Simulation summary

* product complex for the gas-phase ligand-exchange reaction Ni(CH2CHCH2)2 + GeH4 → NiH(CH2CHCH2) + GeH3CH2CHCH2, spin multiplicity 1: ωB97X-D3(BJ) distance between the Ge and C atoms that become bonded in the reaction 1.96 Å, MBO(Ge–C) for the bond formed during the reaction 0.99